Computed values

Crystal  Case  Theory  Remark  Result
WSe2 multilayer made of 4 monolayers ordered AbA, BaB, AcA, CaC from bottom to top  sites lettered from the bottom, anions in capitals  optB86b-vdW  not checked against measurements  valence band maximum relative to the vacuum above -5.091 eV; conduction band minimum relative to the vacuum above -3.991 eV
a bilayer of α-In2Se3 (fourfold side down) on α-In2Se3 (fourfold side up) in AcBbA BcCaB stacking  under a vertical pressure of 8 GPa, sites lettered from the bottom, anions in capitals  rev-vdW-DF2 with spin-orbit coupling  not checked against measurements; a layer's own planes slip at some shifts, so it may keep its form only by symmetry; the stacking is a saddle in r2SCAN+rVV10 once the layers' own planes may shear  valence band maximum relative to the vacuum above (at 0.39 of the way from Γ to M) -6.605 eV; share of the valence band maximum on layer 1 from the bottom 15 %; share of the valence band maximum on layer 2 from the bottom 85 %; conduction band minimum relative to the vacuum above (at Γ) -6.079 eV; share of the conduction band minimum on layer 1 from the bottom 41 %; share of the conduction band minimum on layer 2 from the bottom 59 %